DFT results

We ran HSE06 hybrid DFT on YHfZr2 in P4/mmm and found that its elastic tensor component C13 is 60.67 GPa, its elastic tensor component C33 is 99.10 GPa, its elastic tensor component C44 is 41.20 GPa, its polycrystalline Poisson's ratio ν (Hill average) is 0.330, its polycrystalline longitudinal sound velocity is 3.885 km s⁻¹ and its speed of sound (shear waves, polycrystal) is 1.955 km s⁻¹.
We ran DFT-LDA on Cd2Mg3S3Se2 in R3m, #160 and found that its elastic tensor component C13 is 43.66 GPa, its elastic tensor component C33 is 88.27 GPa, its elastic tensor component C44 is 12.73 GPa, its polycrystalline Poisson's ratio ν (Hill average) is 0.380, its polycrystalline longitudinal sound velocity is 4.600 km s⁻¹ and its speed of sound (shear waves, polycrystal) is 2.023 km s⁻¹.
When Ru2CuNi in P4mm, #99 is calculated with DFT (PBEsol), the elastic tensor component C13 is 198.5 GPa, the elastic tensor component C33 is 307.4 GPa, the elastic tensor component C44 is 164.2 GPa, the direction-averaged Drude plasma frequency is 6.017 eV, the in-plane Drude plasma frequency is 6.494 eV and the c-axis Drude plasma frequency is 4.926 eV.
When TiPtRu2 in P4/mmm, #123 is calculated with SOGGA, the elastic tensor component C13 is 224.7 GPa, the elastic tensor component C33 is 404.4 GPa, the elastic tensor component C44 is 213.3 GPa, the direction-averaged Drude plasma frequency is 6.471 eV, the in-plane Drude plasma frequency is 6.580 eV and the c-axis Drude plasma frequency is 6.247 eV.
When MgAg2SiTe4 in I-4 is calculated with HISS, the elastic tensor component C13 is 37.18 GPa, the elastic tensor component C33 is 56.27 GPa, the elastic tensor component C44 is 20.87 GPa, the polycrystalline Poisson's ratio ν (Hill average) is 0.340, the polycrystalline longitudinal sound velocity is 3.502 km s⁻¹ and the speed of sound (shear waves, polycrystal) is 1.724 km s⁻¹.
We ran DFT (PBEsol) on RuCoGa2 in P4/mmm, #123 and found that its elastic tensor component C13 is 158.7 GPa, its elastic tensor component C33 is 329.8 GPa, its elastic tensor component C44 is 123.9 GPa, its direction-averaged Drude plasma frequency is 5.243 eV, its in-plane Drude plasma frequency is 5.331 eV and its c-axis Drude plasma frequency is 5.063 eV.
When Cs2NaIrCl6 in P-3m1, #164 is calculated with DFT (PBEsol), the elastic tensor component C13 is 0.98 GPa, the elastic tensor component C33 is 17.85 GPa, the elastic tensor component C44 is 3.75 GPa, the polycrystalline Poisson's ratio ν (Hill average) is 0.215, the polycrystalline longitudinal sound velocity is 2.095 km s⁻¹ and the speed of sound (shear waves, polycrystal) is 1.262 km s⁻¹.
We ran DFT (PBEsol) on WPtRh in I4mm and found that its elastic tensor component C13 is 214.8 GPa, its elastic tensor component C33 is 460.9 GPa, its elastic tensor component C44 is 157.5 GPa, its direction-averaged Drude plasma frequency is 6.573 eV, its in-plane Drude plasma frequency is 7.660 eV and its direction-averaged ρλ is 7.019 10⁻¹⁶ Ω m².
When WCuAl2 in P4/mmm, #123 is calculated with DFT (PBEsol), the elastic tensor component C13 is 141.9 GPa, the elastic tensor component C33 is 236.7 GPa, the elastic tensor component C44 is 110.3 GPa, the polycrystalline Poisson's ratio ν (Hill average) is 0.309, the polycrystalline longitudinal sound velocity is 5.467 km s⁻¹ and the speed of sound (shear waves, polycrystal) is 2.872 km s⁻¹.
When PdNi2Al in P4/mmm is calculated with HSE06 hybrid DFT, the elastic tensor component C13 is 100.5 GPa, the elastic tensor component C33 is 203.8 GPa, the elastic tensor component C44 is 82.10 GPa, the largest local spin magnetic moment μ_spin is 0.773 μB, the polycrystalline Poisson's ratio ν (Hill average) is 0.318 and the polycrystalline longitudinal sound velocity is 5.420 km s⁻¹.
When ordered Cd0.75Zn0.25Te in P3m1, #156 is calculated with HISS, the elastic tensor component C13 is 28.21 GPa, the elastic tensor component C33 is 83.59 GPa, the elastic tensor component C44 is 14.65 GPa, the polycrystalline Poisson's ratio ν (Hill average) is 0.327, the polycrystalline longitudinal sound velocity is 3.433 km s⁻¹ and the speed of sound (shear waves, polycrystal) is 1.741 km s⁻¹.
We ran DFT-LDA on YFI2 in P63/mmc, #194 and found that its elastic tensor component C13 is 11.81 GPa, its elastic tensor component C33 is 36.98 GPa, its elastic tensor component C44 is 9.68 GPa and its polycrystalline Poisson's ratio ν (Hill average) is 0.276.